First-principles data

Within DD-r2SCAN, the complex formed by a substitutional Be atom and a substitutional As atom in cubic diamond (C) (in its lowest form at each charge) is found to have an algebraically smallest eigenvalue of P$_{ij}$, the elastic dipole tensor, in the -1 charge state with E$_F$ at the valence-band edge (positive if the crystal expands) of 36.8 eV, an intermediate principal component of the defect elastic dipole in charge state -1, Fermi energy at the valence-band maximum, positive for a defect that expands the host of 42.8 eV and a P$_1$ in the -1 charge state for E$_F$ = E$_v$ (elastic dipole principal values ordered P$_1$ ≥ P$_2$ ≥ P$_3$, positive for dilatation of the crystal) of 42.8 eV.